DFT results

* As1 B6 K2 Si1 in R$\bar{3}$m: DFT-HSE06 computed lowest direct bandgap 2.76 eV
* Ge1 O6 Sn2 in P321: r2SCAN+rVV10 computed lowest direct bandgap 2.35 eV
* Ca1 Cd4 O5 in I4/m: DFT-HSE06 computed lowest direct bandgap 2.59 eV
* AgAu(OH)2 in Pnnm: r2SCAN+rVV10 computed lowest direct bandgap 1.45 eV
* Ba3Mn3O7 in Cc: DFT-r2SCAN computed lowest direct bandgap 1.68 eV
* F4 Pd1 in Fdd2: DFT-HSE06 computed lowest direct bandgap 2.98 eV
* As1 B4 P3 in P$\bar{4}$3m: DFT-HSE06 computed lowest direct bandgap 1.91 eV
* F2 O2 Te1 in P2$_1$/c: DFT-HSE06 computed lowest direct bandgap 4.14 eV
* Cu2 Na1 O2 in C2/m: r2SCAN+U computed lowest direct bandgap 1.71 eV
* O6 Ru1 Si1 in P$\bar{4}$2$_1$m: r2SCAN+rVV10 computed lowest direct bandgap 2.51 eV
* Cu2CrO5 in I41/a: DFT-HSE06 computed lowest direct bandgap 2.91 eV, D$_{calc}$ 4.62 g cm⁻³, E$_{hull}$ (compound itself excluded from the hull) 108 meV atom⁻¹
* Au1 Re3 Se4 in P$\bar{1}$: DFT-HSE06 computed lowest direct bandgap 0.59 eV, computed band gap including spin-orbit coupling 0.42 eV
* Be1 N3 Re1 in C2/m: DFT-HSE06 computed lowest direct bandgap 1.52 eV
* O6 Ti1 V2 in Pmn2$_1$: r2SCAN+U computed lowest direct bandgap 0.95 eV
* Ba4 Ir3 O18 Sr2 Ta3 in P$\bar{3}$m1: DFT-HSE06 computed lowest direct bandgap 3.32 eV
* Au4 Ni1 S3 in C2/m: DFT-r2SCAN computed lowest direct bandgap 1.18 eV
* ordered KGa$_{0.5}$Al$_{0.5}$S$_2$ in I$\bar{4}$: DFT-HSE06 computed lowest direct bandgap 4.28 eV
* Cd1 F2 O2 Te1 in I4$_1$md: r2SCANh computed lowest direct bandgap 4.74 eV, computed band gap including spin-orbit coupling 4.70 eV, D$_{calc}$ 5.50 g cm⁻³, E$_{hull}$ (compound itself excluded from the hull) 119 meV atom⁻¹
* Al27 Fe7 N34 in C222: DFT-HSE06 computed lowest direct bandgap 2.45 eV
* Ag1 Fe1 Mn1 O4 in P2/c: r2SCANh computed lowest direct bandgap 2.28 eV, D$_{calc}$ 5.14 g cm⁻³, E$_{hull}$ (compound itself excluded from the hull) 47 meV atom⁻¹
* SrAl12O19 in P63/mmc: DFT-HSE06 computed lowest direct bandgap 6.55 eV; vs measured: band gap = 7.6 eV (magnetoplumbite, approximate)
* CaMn3O4 in Pmn21: DFT-HSE06 computed lowest direct bandgap 2.27 eV, D$_{calc}$ 3.95 g cm⁻³, E$_{hull}$ (compound itself excluded from the hull) 35 meV atom⁻¹
* Mg3MnScN4 in P2/c: DFT-HSE06 computed lowest direct bandgap 1.47 eV, D$_{calc}$ 3.53 g cm⁻³
* BaAl2TeO6 in Pc: DFT-r2SCAN computed lowest direct bandgap 3.63 eV